With r²SCAN+rVV10, we obtain for the band of the bend of OH bonded to Si (mixed with the Si-O stretch of OH bonded to Si; motion of the slab's own bonds; 5 modes per cell) at the reacting site after the step Zr-O-H* + HfCl4 → Zr-O-HfCl3* + HCl (earlier: ZrCl4 binds at O-H and loses Cl as HCl, then H2O replaces the grafted group's Cl with OH, releasing HCl (three times)) on hydroxylated (101) face of α-cristobalite SiO2 with 4.9 OH nm⁻² present as single silanols (1.6 nm² cell) (remark: not checked against measurements; the product may have lower forms) an integrated IR absorption intensity per cell, polarised along the surface normal of 300 km/mol.
With rev-vdW-DF2, we obtain for the band of the bend of OH bonded to Ga and In (mixed with the bend of OH bonded to two Zn; the 3rd highest in wavenumber of 4 such; one mode per cell) at the reacting site before the step O-H* + MoO2Cl2 → O-MoO2Cl* + HCl on a-InGaZnO4 with 6.9 surface OH sites per nm² (1.2 nm² cell) (remark: not checked against measurements; one small patch, and a learned potential made the glass) an integrated IR absorption intensity per cell, polarised along the surface normal of 1.4 km/mol.